First-principles data

Within DFT-r2SCAN, the (100) surface of Na3VOS3 [Cmc21] (ending in Na over S) is found to have an outer atoms move out from slab middle (Na) of -0.23 Å.